Calculated properties

Within DFT (r2SCAN), an O atom (bonded to 2 In, 1 Ga and 1 Zn; 2.90 Å from the defect) at interstitial H (charge -1; as H on metal; nearest metals Zn at 1.7 Å, In at 1.8 Å, Ga at 2.9 Å, Zn at 3.0 Å and In at 3.2 Å) in amorphous InGaZnO4 (remark: such values missed their lab check; a learned potential made the glass; usually not the lowest form at this charge; includes a lasting rearrangement of the glass) is found to have a ¹⁷O NMR quadrupolar coupling parameter C_Q of -2.56 MHz and a quadrupole asymmetry parameter η of 0.39.